Calculated properties

Formula, Space group, System, Method, Remark, Result
Li3TaO4, P2/c, "Zn substituting for Li (site 3 of 3), 1 in 12", DFT-LDA, "doubtful: the moment doesn't fit the electron count, so bands are partly filled on this k-mesh", net spin moment of the cell 0.608 μB; largest spin moment on one atom 0.118 μB
MnPt₈, I4/mmm, "platinum-site cobalt (next to 1 Mn and 11 Pt), site fraction 1/24", r2SCAN meta-GGA, doubtful, net spin moment of the cell 18.03 μB
In₂Ge₂O₇ (indium digermanate), Fd-3m, "germanium-site boron, site fraction 1/8", mBEEF, -, net spin moment of the cell 1 μB; largest spin moment on one atom 0.427 μB
Mg₄O₈SiTi, C2/m, "silicon-site aluminum, site fraction 1/4", DFT (PBEsol), -, net spin moment of the cell 0.983 μB; largest spin moment on one atom 0.071 μB
La2Co3RuGe4, P-4m2, "neutral Co vacancy (site 2 of 3), 30-atom cell", r²SCAN+rVV10, doubtful, net spin moment of the cell 3.287 μB
MgAl₂O₄ (magnesium aluminium oxide), Cmcm, "magnesium-site antimony, site fraction 1/10", r²SCAN+D3(BJ)-ATM, -, net spin moment of the cell 1 μB; largest spin moment on one atom 0.205 μB
HK₂RbTe, P4/mmm, "tellurium-site bismuth, site fraction 1/8", TASK, -, net spin moment of the cell 0.996 μB
As₂BaMnO₈, C2/m, "neutral vacancy on the oxygen sublattice (site 1 of 3), supercell of 36 atoms", DFT (PBEsol), not the ground state, net spin moment of the cell 9 μB; largest spin moment on one atom 2.564 μB
In₇P₅Sb₂, R3m, "neutral vacancy on the indium sublattice (site 2 of 7), supercell of 42 atoms", DFT (PBEsol), doubtful: it relaxed to a cell whose proportions differ from the given one's by over 8%, net spin moment of the cell 0.333 μB; largest spin moment on one atom 0.069 μB
Br₆K₂RbSb, R3, "neutral vacancy on the antimony sublattice, supercell of 40 atoms", AM05, -, net spin moment of the cell 2.998 μB; largest spin moment on one atom 0.349 μB
C₄Si₃Ti, P3m1, "titanium-site tantalum (site 2 of 2), 12.5% Ta doping", mTASK, -, net spin moment of the cell 1 μB; largest spin moment on one atom 0.162 μB
tetragonal strontium titanium oxide, I4/mcm, "strontium-site iridium, site fraction 1/8", r2SCAN meta-GGA, -, net spin moment of the cell 3 μB; largest spin moment on one atom 2.145 μB
InAl5As3Sb3, P3m1, "neutral Al-on-Sb antisite (site 3 of 3), 36-atom cell", r2SCAN meta-GGA, "doubtful: the moment doesn't fit the electron count, so bands are partly filled on this k-mesh", net spin moment of the cell 0.667 μB; largest spin moment on one atom 0.057 μB
BaTiO3, Amm2, "Au substituting for Ti, 1 in 6", DFT-LDA, "doubtful: the moment doesn't fit the electron count, so bands are partly filled on this k-mesh", net spin moment of the cell 0.777 μB; largest spin moment on one atom 0.280 μB
Al₃BGa₂N₆, R3, "neutral vacancy on the boron sublattice, supercell of 48 atoms", optB88-vdW, -, net spin moment of the cell 3 μB; largest spin moment on one atom 0.427 μB
Na3Fe3Se6H2O22, P1, close pair, PBE0, -, net spin moment of the cell 13 μB; largest spin moment on one atom 4.177 μB